First-principles data

[G₀W₀@r2SCAN + r2SCAN+rVV10 relaxation energies] AlSb (space group F-43m), As on Al's site (remark: spin-orbit coupling matters here, and is left out; a charge may not be stable; not converged with the cell's size; not checked against measurements): transition level above valence band (+2/+1) = 0.29 eV
[HISS] quartz (SiO2) (space group No. 154), interstitial H atom next to a Ga dopant on a Si site (H_i–Ga_Si), net spin 0 μB at charge 0 and 1 μB at charge -1 (remark: it has rearranged away from the named sites; one charge is never the lowest (negative U); this method missed its lab check): transition level above valence band (0/-1) = 8.18 eV, transition level below conduction band (0/-1) = 0.79 eV